HfSiO4 in I41/amd, La on Hf's site, charge +1, spin 1, about C1 symmetry, nucleus: La with 8 O at 2.31 to 2.46 Å, part of the defect, 4.84 Å from the atom with the most spin
functional: DD-PBE0 on HSE06 geometries
remark: the defect's images may have set the spin's place; the isotropic part lacks core polarization
¹³⁹La isotropic hyperfine coupling constant: 12.1 MHz
b(¹³⁹La) (A∥ = a_iso + 2b): -3.78 MHz

A-type lanthanum(III) oxide, vacancy-F pair (Vac_La–F_O), charge -3, spin 1/2, on the O site with 4 La at a mean 2.39 Å, about Cs symmetry, nucleus: La with 7 O at 2.33 to 2.70 Å, 3.87 Å from the atom with the most spin, mean of 2 alike
functional: DD-PBE0 on HSE06 geometries
remark: hardly checked against measurements for such a metal; the orbital term is left out, and may be large; the isotropic part lacks core polarization
¹³⁹La isotropic hyperfine coupling constant: 18.0 MHz
b(¹³⁹La) (A∥ = a_iso + 2b): -0.29 MHz

α-aluminium oxide, Zn-La pair (Zn_Al–La_Al), charge 0, spin 1/2, about C1 symmetry, nucleus: La with 10 O at 2.14 to 3.00 Å, part of the defect, 4.12 Å from the atom with the most spin
functional: r2SCAN on HSE06 geometries
remark: the isotropic part lacks core polarization
¹³⁹La isotropic hyperfine coupling constant: 58.3 MHz
b(¹³⁹La) (A∥ = a_iso + 2b): 51.5 MHz

monoclinic hafnium dioxide in P21/c, No. 14, Sn-La pair (Sn_Hf–La_Hf), charge 0, spin 1/2, about C1 symmetry, nucleus: La with 7 O at 2.23 to 2.48 Å, part of the defect, 4.45 Å from the atom with the most spin
functional: r2SCAN on HSE06 geometries
remark: the isotropic part lacks core polarization
¹³⁹La isotropic hyperfine coupling constant: 102 MHz
b(¹³⁹La) (A∥ = a_iso + 2b): 27.2 MHz